{"compound": "ordered Hf₀.₂₅Zr₀.₇₅O₂", "space_group": "I4̄2m, #121", "system": "electrons", "method": "r²SCAN + SOC", "(S²σ/τ)_max at T = 300 K subject to abs(S) ≥ 100 μV/K [×10¹⁰ W/(m K² s)]": 4.6}